{"compound": "1T-HfS2", "space_group": "P-3m1", "system": "Al substitutional on Hf (AlHf)", "method": "r2SCAN+rVV10 with HSE06 band edges", "remark": "further charges may be stable", "ZPL (e⁻ capture at q = 0) [eV]": 1.67, "Franck-Condon shift dFC for capture of an electron by a center of charge 0 [eV]": 0.64, "mean energy of the phonons coupled to electron capture by a center of charge 0 [meV]": 28, "lower-bound Huang-Rhys factor for capture of an electron by the defect with charge 0": 23.2, "classical ΔEb for nonradiative electron capture at charge 0 [eV]": 0.41, "PL peak position for radiative electron capture by the 0 charge state [eV]": 1.03}
{"compound": "Sc2Fe3Al", "space_group": "P6_3/mmc", "system": "(0001) surface plane, top layer half a plane of Al, then Sc", "method": "r2SCAN", "sphere-integrated magnetic moment of the topmost iron atoms [μ_B]": 2.56}
{"compound": "Np0.267Hf0.733N", "space_group": "Fm-3m", "system": "random solid solution", "method": "r2SCAN", "cell volume per atom [Å^3/atom]": 12.4}
{"compound": "SrAlSiH", "space_group": "P3m1", "system": "(11-20) surface plane, top layer SrAlSiH, then SrAlSiH", "method": "r2SCAN", "calculated Eg(surface) [eV]": 0.90}